{"formula": "α-GaN", "case": "Cd atom occupying a Ga lattice site neighboring a Cd atom occupying a Ga lattice site, charge -1, spin 1/2, about Cs symmetry, nucleus: Ga with 4 N at 1.90 to 1.96 Å, 3.09 Å from the atom with the most spin", "xc": "r²SCAN on HSE06 geometries", "⁶⁹Ga quadrupole coupling constant [MHz]": -9.80, "N↑ − N↓ in the atom's Voronoi cell [electrons]": -0.003}